Ba5 F20 Nb3 O3 in P6_3/m was studied in DFT-r2SCAN, where its formation enthalpy equals -3.68 eV/atom.